* [As(HO2)3(OH)3]⁻ in aqueous solution, octahedral, singlet, ligand bound by 3 O, protonated at O ×3; ligand, in any protonation state: peroxide: B3LYP-D4/C-PCM with 12 explicit outer waters average distance between As and the ligand's coordinating O 1.898 Å, average As–O(hydroxide) bond length 1.831 Å, n_HB donated to outer-shell waters 3, number of hydrogen bonds accepted from outer-sphere water molecules 8